compound  symmetry  method  bulk modulus under hydrostatic loading [GPa]
HfZrPdCu  Amm2, #38  DFT (r2SCAN)  141